Crystal & Symmetry & System & Method & Result \\
\hline
Pb₂MnO₄ & P4₂/mbc, No. 135 & compare: mixture & RPBE against the same mixture relaxed again & RPBE reaction energy for formation from the competing phases 70 meV/atom \\
LaWB4 & Cmmm & (110) surface & r²SCAN+rVV10 & surface energy per unit area 2.35 J/m^2 \\
NaSiSe₂ & P2/c, No. 13 & - & r²SCAN & bulk modulus B 23 GPa \\
Si₃As₂H₆ & I-43m, No. 217 & - & r²SCAN & G-modulus 1 GPa; E-modulus 4 GPa \\
RhBO₃ & Pnma, No. 62 & - & r²SCAN & net magnetization 0.00 μ_B/atom \\
RuSbS & Pbca, No. 61 & - & a fit to the RPA's screening (on r²SCAN's bands) & range-separation parameter 1.40 Å⁻¹ \\
Cs₆Li₆Sc₄₇In₃₇Te₉₆ & P-3m1, No. 164 & - & r²SCAN+rVV10 & net magnetization 0.00 μ_B/atom \\
Y₂ZrRu₂Ag₂ & I4/mmm, No. 139 & - & r²SCAN & volume per atom 19.5 Å³ per atom \\